First-principles data

With PBE, we obtain for a neutral indium-on-aluminum antisite in indium aluminum gallium oxide (In2AlGaO6) (No. 146) (40-atom supercell) a mean radial displacement of the defect's first coordination shell (positive outward) of 0.172 Å and a maximum host-atom displacement of 0.226 Å.

Calculations on a neutral gallium monovacancy in Ga2InP2Sb (No. 119) (30-atom supercell) with PBEsol yield a mean radial displacement of the defect's first coordination shell (positive outward) of -0.298 Å and a maximum host-atom displacement of 0.523 Å.

With PBE, we obtain for a neutral gallium monovacancy (site 2 of 3) in gallium aluminum arsenide (Ga3Al2As5) (No. 160) (40-atom supercell) a mean radial displacement of the defect's first coordination shell (positive outward) of -0.189 Å and a maximum host-atom displacement of 0.284 Å.

Calculations on a neutral Zr vacancy (8-fold site) in Zr5Bi3As (P63/mcm) (36-atom cell) with PBE yield a mean radial displacement of the defect's first coordination shell (positive outward) of -0.088 Å and a maximum host-atom displacement of 0.133 Å.

Calculations on a neutral beryllium monovacancy in KBBF (Be2KBO3F2) (36-atom supercell) with PBE yield a mean radial displacement of the defect's first coordination shell (positive outward) of 0.162 Å and a maximum host-atom displacement of 0.397 Å.

Calculations on a neutral W vacancy (site 3 of 3) in W5MoN6 (Pmm2) (24-atom cell) with PBE yield a mean radial displacement of the defect's first coordination shell (positive outward) of 0.056 Å and a maximum host-atom displacement of 0.129 Å.

Calculations on a neutral indium monovacancy (site 2 of 3) in indium gallium aluminum nitride (In3GaAlN5) (No. 160) (30-atom supercell) with PBE yield a mean radial displacement of the defect's first coordination shell (positive outward) of 0.114 Å and a maximum host-atom displacement of 0.208 Å.

Calculations on a neutral arsenic-on-aluminum antisite in AlBAs2 (No. 160) (28-atom supercell) with LDA yield a mean radial displacement of the defect's first coordination shell (positive outward) of 0.110 Å and a maximum host-atom displacement of 0.226 Å.

Calculations on a neutral antimony-on-tellurium antisite (site 3 of 6) in Bi3SbTe6 (No. 1) (30-atom supercell) with r²SCAN+D3(BJ) yield a mean radial displacement of the defect's first coordination shell (positive outward) of -0.146 Å and a maximum host-atom displacement of 0.177 Å.

Calculations on a neutral molybdenum-on-sulfur antisite (site 2 of 4) in titanium molybdenum sulfide (TiMo3S8) (No. 187) (36-atom supercell) with rev-vdW-DF2 yield a mean radial displacement of the defect's first coordination shell (positive outward) of 0.020 Å and a maximum host-atom displacement of 0.252 Å.

Calculations on a neutral O vacancy (next to 2 Mo) in MoO3 (Pnna) (32-atom cell) with PBEsol yield a mean radial displacement of the defect's first coordination shell (positive outward) of 0.087 Å and a maximum host-atom displacement of 0.249 Å.

With PBE, we obtain for a neutral molybdenum monovacancy in molybdenum tungsten oxide (MoWO6) (No. 99) (32-atom supercell) (remark: doubtful: the result may have an error that comes from the set-up or the analysis) a mean radial displacement of the defect's first coordination shell (positive outward) of -0.395 Å.

Calculations on a neutral selenium monovacancy (3-fold site) in Be4CdSSe4 (No. 44) (30-atom supercell) with PBE yield a mean radial displacement of the defect's first coordination shell (positive outward) of 0.197 Å and a maximum host-atom displacement of 1.335 Å.

Calculations on a neutral nitrogen monovacancy in tantalum niobium nitride (TaNbN2) (No. 187) (36-atom supercell) with PBEsol yield a mean radial displacement of the defect's first coordination shell (positive outward) of -0.008 Å and a maximum host-atom displacement of 0.044 Å.

With r²SCAN, we obtain for a neutral selenium-on-sulfur antisite (site 2 of 4) in Zn3Be2S4Se (No. 160) (40-atom supercell) a mean radial displacement of the defect's first coordination shell (positive outward) of 0.079 Å and a maximum host-atom displacement of 0.095 Å.

With rVV10, we obtain for a neutral tellurium monovacancy (site 1 of 4) in tungsten molybdenum telluride (WMo3Te8) (No. 187) (36-atom supercell) a mean radial displacement of the defect's first coordination shell (positive outward) of 0.482 Å and a maximum host-atom displacement of 1.769 Å.

Calculations on a neutral tin monovacancy (site 1 of 2) in Sn4Ge2HfSiO16 (No. 69) (24-atom supercell) with PBE yield a mean radial displacement of the defect's first coordination shell (positive outward) of 0.102 Å and a maximum host-atom displacement of 0.262 Å.

Calculations on a neutral cadmium-on-arsenic antisite (8-fold site) in rubidium cadmium arsenide (RbCd4As3) (No. 166) (32-atom supercell) with PBEsol yield a mean radial displacement of the defect's first coordination shell (positive outward) of -0.009 Å and a maximum host-atom displacement of 0.075 Å.

Calculations on a neutral zinc monovacancy in magnesium zinc oxide (MgZnO2) (No. 115) (32-atom supercell) with PBEsol yield a mean radial displacement of the defect's first coordination shell (positive outward) of 0.247 Å and a maximum host-atom displacement of 0.252 Å.

Calculations on a neutral Si vacancy in Sr5Si2Se (P4/mmm) (32-atom cell) with PBEsol yield a mean radial displacement of the defect's first coordination shell (positive outward) of 0.219 Å and a maximum host-atom displacement of 0.476 Å.

With PBEsol, we obtain for a neutral gold monovacancy in Ni4AuCuSn2 intermetallic (No. 166) (32-atom supercell) a mean radial displacement of the defect's first coordination shell (positive outward) of -0.048 Å and a maximum host-atom displacement of 0.081 Å.

With PBE, we obtain for a neutral phosphorus monovacancy in In4AsP3 (No. 215) (32-atom supercell) a mean radial displacement of the defect's first coordination shell (positive outward) of -0.251 Å and a maximum host-atom displacement of 0.381 Å.

Calculations on a neutral silicon monovacancy (site 2 of 2) in cobalt nickel silicide (CoNiSi2) (No. 31) (-1.5% biaxial strain in the (100) plane of the ordered structure, 32-atom supercell) with PBEsol yield a mean radial displacement of the defect's first coordination shell (positive outward) of -0.018 Å and a maximum host-atom displacement of 0.106 Å.

With PBE, we obtain for a neutral carbon monovacancy (site 1 of 2) in tantalum(IV) carbide (No. 186) (32-atom supercell) a mean radial displacement of the defect's first coordination shell (positive outward) of -0.159 Å and a maximum host-atom displacement of 0.233 Å.